{"compound": "amorphous HfO2 bearing 6.7 fluorine atoms per square nanometer", "system": "surface Hf atom (bonded to 5 F and O, and to Cl of the adsorbate; 1.7 Å below the adsorbate-free surface's top heavy atom) beside reacted SiCl4 (split into Cl3Si (on O) and Cl (on Hf)), surface coverage 0.84 nm⁻²", "method": "HSE06 ΔSCF on r2SCAN+rVV10 geometries", "remark": "its lab check passed, but had no case like this; one small patch, and a learned potential made the glass; the surface is metastable, as it has a lower form; other products may be lower; less sure for a transition metal in a compound", "Hf 4f7/2 binding energy shift relative to the substrate peak [eV]": 1.21}